First-principles data

| compound | space group | functional | incompressibility [GPa] |
|---|---|---|---|
| Ba4CaTa3O12 | No. 229 | MACE-MPA-0 (machine-learned potential) | 130 |
| Ti2CPb | No. 12 | HSE12s | 132 |
| La3GaO | No. 12 | MACE-MPA-0 (machine-learned potential) | 28 |
| KSeO4 | No. 2 | r2SCAN meta-GGA | 19 |
| Al7P4Sb3 | No. 146 | DFT (PBEsol) | 70 |
| Sc6ZnSb2 | No. 189 | DFT (PBEsol) | 78 |
| YTiSi2O7 | No. 5 | DFT (PBEsol) | 153 |
| VW4Sn | No. 38 | PET-MAD-S 1.6 (machine-learned potential) | 229 |
| Ga5PAs3Sb | No. 160 | DFT (PBEsol) | 66 |
| CaHOAt | No. 12 | DFT (PBEsol) | 28 |
| Mo5Ag2 | No. 139 | DFT (PBEsol) | 189 |
| Ca2Co4Ge3P | No. 99 | MACE-MPA-0 (machine-learned potential) | 104 |